With r²SCAN, we obtain for Ca2Fe2Si2N (C2/m) an elastic stiffness C46 of 8.9 GPa.
With r2SCAN+rVV10, we obtain for NiPtSe4 (P2/m) an elastic stiffness C46 of 13.8 GPa.
With r²SCAN, we obtain for Ca2RhIr3Sb4 (P-4m2) an elastic stiffness C11 of 152 GPa, an elastic stiffness C12 of 88.3 GPa, an elastic stiffness C13 of 110 GPa, an elastic stiffness C33 of 191 GPa, an elastic stiffness C44 of 29.7 GPa and an elastic stiffness C66 of 15.9 GPa.
With r²SCAN, we obtain for AgTaO3 (R-3c) an elastic stiffness C11 of 312 GPa, an elastic stiffness C12 of 115 GPa, an elastic stiffness C13 of 150 GPa, an elastic stiffness C33 of 292 GPa, an elastic stiffness C44 of 80.9 GPa and an elastic stiffness C14 of -28.6 GPa.